DFT results

| formula | symmetry | theory | isotropic shear modulus μ (Hill approximation) [GPa] | VRH-averaged elastic modulus E [GPa] | Poisson's ratio ν<sub>H</sub> in the Hill approximation | polycrystalline P-wave velocity [km s⁻¹] | speed of sound (shear waves, polycrystal) [km s⁻¹] | elastic-constant Debye temperature T<sub>D</sub> [K] |
|---|---|---|---|---|---|---|---|---|
| orthorhombic NbRu<sub>3</sub>RhAl<sub>3</sub> | Amm2, #38 | MACE-MPA-0 (machine-learned potential) | 117.4 | 300.9 | 0.282 | 6.774 | 3.732 | 510.3 |